Crystal, Space group, Theory, net spin moment [μB per atom]
CoPt2Ni4, "C2/m, No. 12", HISS, 0.89